Zr2S3Te (P3m1), -1% biaxial strain in the (0001) plane; rVV10; lowest zone-centre optic mode frequency (negative when imaginary) 26.52 cm-1
Cu2IrAg (Pmmm); MACE-MPA-0 (machine-learned potential); lowest zone-centre optic mode frequency (negative when imaginary) 79.98 cm-1
In4GaAs3Sb2 (R3m); SOGGA; lowest zone-centre optic mode frequency (negative when imaginary) 24.21 cm-1
NbRhCu4 (F-43m); HSE; lowest zone-centre optic mode frequency (negative when imaginary) 86.77 cm-1
Cs2BaH4 (I4/mmm); r²SCAN; lowest zone-centre optic mode frequency (negative when imaginary) -92.30 cm-1; relative permittivity εr (electronic contribution, averaged over directions) 2.891; polarization-averaged long-wavelength refractive index 1.700; Δn (ne − no) 0.016
TlSbF4 (C2), -1% biaxial strain in the (001) plane; HISS; lowest zone-centre optic mode frequency (negative when imaginary) 40.02 cm-1
Mn2AlPb (I4mm); HSE12s (remark: doubtful: differences from other cells or methods may come from unequal k-meshes, smearings or other settings); lowest zone-centre optic mode frequency (negative when imaginary) 70.78 cm-1
SrRu2Ga3 (P6/mmm); HSE; lowest zone-centre optic mode frequency (negative when imaginary) 60.18 cm-1
stannite Cu2HgSnS4; GGA-PBEsol; lowest zone-centre optic mode frequency (negative when imaginary) 45.15 cm-1
Lu2C3N6 (R32); GGA-PBEsol; lowest zone-centre optic mode frequency (negative when imaginary) 68.68 cm-1; relative permittivity εr (electronic contribution, averaged over directions) 3.957; polarization-averaged long-wavelength refractive index 1.989; Δn (ne − no) 0.652
Hf2WSe4Te2 (P3m1); r2SCAN+rVV10; lowest zone-centre optic mode frequency (negative when imaginary) 18.78 cm-1
Ba2TaO4 (I4/mmm), at 2 GPa; MACE-MPA-0 (machine-learned potential); lowest zone-centre optic mode frequency (negative when imaginary) 76.14 cm-1